Simulation summary

Task: estimate the PET-OMat-S (machine-learned potential) result for TaNbPt6 (Pmm2).
Answer: mixing energy relative to TaPt3 and NbPt3 in the Pmmn structure -0.395 meV per atom

Task: estimate the HSEsol result for a sheet of Sn2HfSiO6 (R3) (1 layer).
Answer: theoretical band-gap energy 4.7 eV